Simulation summary

r2SCAN+rVV10 predicts that a vacuum-separated Hf0.5Zr0.5O2 (001) slab containing 2 cation planes and constructed from the non-centrosymmetric orthorhombic structure (space group Pca2_1) (polar axis along c, alternating Hf/Zr layers, substitution of 2 F for one O, 2 per face per 26 Å² cell, face polarity labels taken from the as-cut slab) (remark: not checked against measurements; the film left that phase as it relaxed, and what it became depends on the search) has a slab excess energy over the bulk crystal and isolated HF and H2O at 0 K, divided by the combined area of both faces of -1.450 J m⁻², an energy measured from bulk monoclinic (P21/c) and reservoirs of free HF and H2O at 0 K of -1157.0 meV per cation and a vacuum level offset ΔE_vac (positive polar face minus negative polar face) of 0.00 eV.
HSE06 on r2SCAN+rVV10 geometries gives a free-standing (111) film of 2 cation layers cut from polar orthorhombic (Pca21) ZrO2 (polar axis c, bare) (remark: not checked against measurements; includes the effect of the field from its faces' net charge) a surface excess energy per unit area relative to the parent crystal, averaged over both sides of 1.131 J m⁻² and an energy with respect to the bulk monoclinic (P21/c) phase of 870.0 meV per cation.
r2SCAN on r2SCAN+rVV10 geometries gives a vacuum-separated HfO2 (101) slab containing 8 cation planes and constructed from the non-centrosymmetric orthorhombic structure (space group Pca2_1) (polarized along c, with F⁻ adsorbates on the positive surface and fluorine substituted for oxygen on the negative, each at a coverage of 2 per 36 Å²) (remark: not checked against measurements; includes the effect of the field from its faces' net charge; it may have no barrier to the lower form; only metastable) a slab excess energy over the bulk crystal and isolated HF and H2O at 0 K, divided by the combined area of both faces of 0.851 J m⁻², an energy measured from bulk monoclinic (P21/c) and reservoirs of free HF and H2O at 0 K of 303.2 meV per cation and a ΔE per added surface charge pair vs. the bare slab (HF consumed, H2O released, ΔE < 0 is favorable) of -2.834 eV.
r2SCAN on r2SCAN+rVV10 geometries predicts that a freestanding (001)-oriented film of θ-phase Al2O3 (C2/m, 6 cation layers thick) (indexed to lattice parameters 11.8, 2.9 and 5.6 Å, clean slab with relaxed in-plane lattice vectors, areas of the bulk-truncated slab) (remark: not checked against measurements; the film left that phase as it relaxed, and what it became depends on the search) has a surface excess energy per unit area relative to the parent crystal, averaged over both sides of 1.998 J m⁻², an energy relative to the bulk α (corundum, R-3c) phase of 409.7 meV per cation and an absolute difference in E_vac between the top and bottom surfaces of 0.01 eV.
r2SCAN+rVV10 gives a free-standing wurtzite (P6_3mc) ZnO(0001) slab with 3 cation layers (bare, faces named by its polarization as cut) (remark: not checked against measurements; the film left that phase as it relaxed, and what it became depends on the search) a surface excess energy per unit area relative to the parent crystal, averaged over both sides of 1.187 J m⁻², a relative energy (bulk P63mc wurtzite taken as zero) of 446.3 meV per cation and a vacuum level offset ΔE_vac (positive polar face minus negative polar face) of -0.01 eV.